Simulation summary

| crystal | system | functional | ground-state partial charge on Zr from Bader analysis [e] | Bader charge of Zr with the core hole (hole charge included) [e] |
|---|---|---|---|---|
| pristine (1̄11) facet of m-ZrO₂ | surface Zr atom (bonded to 6 O, and to C of the adsorbate; 0.9 Å below the adsorbate-free surface's top heavy atom) beside intact adsorbed GaEt3, at a coverage of 0.75/nm² | r2SCAN on r2SCAN+rVV10 geometries | 2.64 | 2.64 |